Simulation summary

| formula | system | method | remark | result |
|---|---|---|---|---|
| hydroxylated anatase TiO2(001), with 4.7 terminal OH per nm² | surface O atom (bonded to H and 2 Ti, and to Mo of the adsorbate; 1.3 Å below the adsorbate-free surface's top heavy atom) beside the adsorbed product of the step O-H* + MoO2Cl2 → O-MoO2Cl* + HCl, coverage 0.78 per nm² | PBEsol ΔSCF on r²SCAN+rVV10 geometries | its lab check passed, but had no case like this; the real surface's full reconstruction is left out; the product may have lower forms | binding energy E_b of the oxygen 1s level with respect to the vacuum level of the surface without adsorbates (calibrated to one measured line) 536.99 eV; O 1s chemical shift referenced to the substrate's own O 1s line 1.31 eV |
| clean Al0.5Ga0.5As(110) | reaction AsH3(g) → AsH2* + H* (dissociative adsorption; AsH2 goes to the Ga atom and H to the As atom) at two bonded surface atoms (bare Ga and bare As), 1.36 nm² cell | rev-vdW-DF2//r²SCAN+rVV10 | r2SCAN+rVV10 missed its lab check on barriers; one random arrangement of the alloy | activation energy with respect to the adsorbed reactant 1.17 eV; TS energy vs. separated reactants 0.66 eV; reverse activation energy 1.21 eV |
| theta-aluminum(III) oxide | F substituting for O (F_O), in its lowest form at each charge | HSE | not checked against measurements | change in defect formation energy at -1.5% volumetric strain under hydrostatic deformation, charge state +1, Fermi level at the VBM 28 meV; change in defect formation energy at +1.5% volumetric strain under hydrostatic deformation, charge state +1, Fermi level at the VBM -30 meV; change in defect formation energy at -2% biaxial strain in the (001) plane for charge state +1, with the Fermi level at the VBM 44 meV; change in defect formation energy at +2% biaxial strain in the (001) plane for charge state +1, with the Fermi level at the VBM -59 meV; ΔE^f (q = +1, E_F = E_v, σ ∥ [100], ε = -1%) -11 meV; ΔE^f (q = +1, E_F = E_v, σ ∥ [100], ε = +1%) 8 meV |
| TiN/Al0.67Sc0.33N/TiN stack in short circuit ((0001)-oriented wurtzite film, Ti-terminated (111) electrodes) | 8 cation planes thick, ordered alloy with zigzag chains of the rarer cation, rock-salt TiN strained to fit the film, single domain, with 1/3 N added for each outermost cation at its top interface, polarized toward the top interface | PBEsol on r²SCAN+rVV10 geometries | the same calculation in HSE06 missed its lab check; the electrode is strained by up to 5.6% | electron injection barrier at the electrode from which the polarization points away 0.49 eV; electron SBH at the interface on the head side of the polarization vector 1.35 eV; hole Schottky barrier height with polarization pointing away from the interface 2.39 eV; hole barrier height for polarization directed toward the interface 1.53 eV |